Simulation summary

When MnC12N4H8Se2Cl2 [P-1] is calculated with r²SCAN+rVV10, the C–H nearest-neighbor distance is 1.08 angstrom, the C–N nearest-neighbor distance is 1.33 angstrom, the N–Se nearest-neighbor distance is 1.78 angstrom, the Mn–N nearest-neighbor distance is 2.29 angstrom and the H–Cl nearest-neighbor distance is 2.50 angstrom.

We ran r²SCAN+U on CaNi2TeO6 [R3] and found that its Ni spin moment magnitude (with SOC) is 1.68 Bohr magnetons.

When Al1 As2 Sc6 Se3 [C2/m, No. 12] is calculated with DFT (r2SCAN), the mean interband ε″ (800–2500 nm) is 16.

We ran r²SCAN+rVV10 on H6 I1 Li1 Si1 [P1, No. 1] and found that its volume per atom is 16.5 A^3/atom.

We ran hybrid DFT (HSE06) on SrCaTeSe [R3m] and found that its theoretical electronic band gap is 2.41 eV.

When La1 Ru1 Zn1 [P2_1/c, No. 14] is calculated with DFT (r2SCAN), the absorptive part of the interband relative permittivity at 3 eV is 18 and the absorptive part of the interband relative permittivity at 5 eV is 6.7.

When BaMnO3 [P-6m2] is calculated with r²SCAN+U, the splitting between the top valence band and the next same-spin band is 0.07 eV.

When 1T-Gd2CCl2 is calculated with r²SCAN+rVV10, the Pugh's ratio B/G is 1.74, the longitudinal wave velocity is 3.47 km s⁻¹, the vt is 1.98 km s⁻¹, the mean sound velocity vm is 2.20 km s⁻¹, the T_Debye is 232 K and the amorphous limit of the lattice thermal conductivity is 0.52 W/m-K.